Calculations on the (10-11) surface of Au8AgZn6 (R-3) (11.9 Å film) with DFT-HSE06 (remark: doubtful: the cells may differ in a second way, such as a distortion that only some of them made, so their differences needn't come from the stated change) yield a work function of 4.4 eV.
Calculations on the CeTiGe (1 0 0) surface (P4/nmm) (film thickness 10.0 Å) with DFT (LDA) yield a work function of 3.6 eV.
Calculations on the Mg₃Y₃Pd₂Au (101̄0) surface (P6̄2m) (film thickness 19.3 Å) with DFT-HSE06 yield a work function of 3.1 eV.
Calculations on the MgPtPdAl (1 1 0) surface (F4̄3m) (film thickness 17.4 Å) with r²SCAN+SOC yield a work function of 4.5 eV.
Calculations on the Fe₂Pt₃ (0 1 0) surface (Fdd2) (film thickness 6.5 Å) with DFT-HSE06 yield a work function of 4.6 eV.
Calculations on the PtSeTe (0 0 1) surface (P2₁/m) (film thickness 13.6 Å) with rev-vdW-DF2 yield a work function of 5.0 eV.
Calculations on the (100) surface of YNbSi (I4/mmm) (7.9 Å film) with DFT-HSE06 yield a work function of 3.5 eV.
With WC, we obtain for the (100) surface of CaAuZn3 (I4mm) (4.1 Å film) a work function of 3.0 eV.
Calculations on the (001) surface of FeZn2 (Cmcm) (8.4 Å film) with DFT-r2SCAN yield a work function of 4.7 eV.
Calculations on the Rh₃Co₇ (1 1 0) surface (Amm2) (film thickness 7.8 Å) with DFT-r2SCAN yield a work function of 4.5 eV.
With DFT-r2SCAN, we obtain for the FeCo₃Ga₂ (1 0 1) surface (P4/mmm) (film thickness 8.1 Å) a work function of 4.2 eV.
With WC, we obtain for the (101) surface of Ba2CaCu2ZnO6 (P4/mmm) (3.7 Å film) a work function of 3.7 eV.
With DFT (LDA), we obtain for the Sn₄BiTe₅ (1 1 0) surface (I4/m) (film thickness 21.1 Å) a work function of 4.0 eV.
With r²SCAN+rVV10, we obtain for the AuNiSb (1 1 0) surface (F4̄3m) (film thickness 8.5 Å) a work function of 4.8 eV.
With DFT-HSE06, we obtain for a thin film exposing the (112̄0) face of ordered Sc₂In₀.₅Al₀.₅ (~7 Å thick, outermost Al replaced by Ge) a work function of 3.8 eV.
Calculations on the (110) surface of HfZr3NbN5 (I4mm) (6.8 Å film) with DFT-r2SCAN yield a work function of 2.2 eV.
With HSE12s, we obtain for the Y₃Al (1 1 1) surface (Pm3̄m) (film thickness 10.9 Å) a work function of 3.5 eV.
With HSE12s, we obtain for the Au₄Si (0 0 1) surface (C222₁) (film thickness 7.8 Å) (remark: doubtful) a work function of 4.9 eV.
Calculations on the LaBi₂Sb₂ (1 0 0) surface (Cmcm) (film thickness 6.7 Å) with DFT-HSE06 yield a work function of 4.0 eV.
Calculations on the (11-20) surface of YAuSi (P-6m2) (6.4 Å film) with DFT-HSE06 yield a work function of 4.1 eV.
Calculations on the Sc₂RuCo (1 1 0) surface (P4/mmm) (film thickness 4.4 Å) with DFT-HSE06 yield a work function of 3.4 eV.
With DFT-PBEsol, we obtain for the Ca₅Ag (1 1 0) surface (P4/mmm) (film thickness 10.7 Å) a work function of 2.8 eV.
With DFT-HSE06, we obtain for the CaAuGa (0 0 1) surface (C2/m) (film thickness 10.7 Å) a work function of 3.0 eV.
With DFT-r2SCAN, we obtain for the BaAu₂Ga₂ (1 0 0) surface (I4/mmm) (film thickness 4.5 Å) a work function of 3.6 eV.